Co₇GaNi₈ in Cmmm was studied in DFT (r2SCAN), where its crystal density equals 9.17 g/cc, its energy above the convex hull of competing phases equals 64 meV per atom, its cohesive energy (E_coh) equals 4.59 eV atom⁻¹ and its electronic DOS g(EF) equals 1.01 per eV per atom. Within DFT (r2SCAN), SrTa2O6 in P-31m is found to have a crystal density of 6.98 g/cc, an energy above the convex hull of competing phases of 36 meV per atom and a cohesive energy (E_coh) of 7.12 eV atom⁻¹. Within DFT (r2SCAN), Cr₂Mo₄Nb₈O₇ in P4/mmm is found to have a crystal density of 8.11 g/cc, an energy above the convex hull of competing phases of 88 meV per atom, a cohesive energy (E_coh) of 6.21 eV atom⁻¹ and an electronic DOS g(EF) of 0.47 per eV per atom. Within r²SCAN+rVV10, PbYBiZrO6 in P4bm is found to have a crystal density of 7.69 g/cc, an energy above the convex hull of competing phases of 85 meV per atom and a cohesive energy (E_coh) of 5.93 eV atom⁻¹. Within DFT (r2SCAN), Al₂AuCuTe₄ in I4̄ is found to have a crystal density of 5.98 g/cc, an energy above the convex hull of competing phases of 21 meV per atom and a cohesive energy (E_coh) of 3.33 eV atom⁻¹. AgGaHgSe₃ in C222₁ was studied in r²SCAN+rVV10, where its crystal density equals 6.72 g/cc and its cohesive energy (E_coh) equals 2.93 eV atom⁻¹. HfZnAl2 in P4/mmm was studied in DFT (r2SCAN), where its crystal density equals 7.58 g/cc, its energy above the convex hull of competing phases equals -11 meV per atom, its cohesive energy (E_coh) equals 4.20 eV atom⁻¹ and its electronic DOS g(EF) equals 0.24 per eV per atom. CuNaO₆Pt₂ in Cmmm was studied in r²SCAN+U, where its crystal density equals 8.43 g/cc, its energy above the convex hull of competing phases equals -9 meV per atom and its electronic DOS g(EF) equals 0.22 per eV per atom. Hg₃S₆TaW₂ in P6̄2m was studied in r²SCAN+rVV10, where its crystal density equals 9.25 g/cc, its energy above the convex hull of competing phases equals 3 meV per atom, its cohesive energy (E_coh) equals 4.58 eV atom⁻¹ and its electronic DOS g(EF) equals 0.28 per eV per atom. Within DFT (r2SCAN), ordered Hg₀.₃₇₅Zn₀.₆₂₅Se in Pm is found to have a crystal density of 6.46 g/cc, an energy above the convex hull of competing phases of 18 meV per atom and a cohesive energy (E_coh) of 2.42 eV atom⁻¹. Within DFT (r2SCAN), In₃O₆Sn in Ia3̄ is found to have a crystal density of 6.93 g/cc, an energy above the convex hull of competing phases of 82 meV per atom, a cohesive energy (E_coh) of 4.48 eV atom⁻¹ and an electronic DOS g(EF) of 0.08 per eV per atom. Within DFT (r2SCAN), AlRe₂Ta in Fm3̄m is found to have a crystal density of 15.80 g/cc, an energy above the convex hull of competing phases of 146 meV per atom, a cohesive energy (E_coh) of 6.95 eV atom⁻¹ and an electronic DOS g(EF) of 0.76 per eV per atom. Ca6FeN5 in P63/mcm was studied in DFT (r2SCAN), where its crystal density equals 2.99 g/cc, its energy above the convex hull of competing phases equals -14 meV per atom and its cohesive energy (E_coh) equals 4.38 eV atom⁻¹. LaRu2RhB2 in Pmma was studied in DFT (r2SCAN), where its crystal density equals 9.51 g/cc, its energy above the convex hull of competing phases equals 28 meV per atom, its cohesive energy (E_coh) equals 6.30 eV atom⁻¹ and its electronic DOS g(EF) equals 0.51 per eV per atom. Within rev-vdW-DF2, As₂NbSe₂ in R3̄m is found to have a crystal density of 5.95 g/cc, an energy above the convex hull of competing phases of 30 meV per atom and an electronic DOS g(EF) of 0.50 per eV per atom. Within DFT (r2SCAN), Cu4Ge in I4/m is found to have a crystal density of 8.92 g/cc, an energy above the convex hull of competing phases of 20 meV per atom, a cohesive energy (E_coh) of 3.87 eV atom⁻¹ and an electronic DOS g(EF) of 0.25 per eV per atom.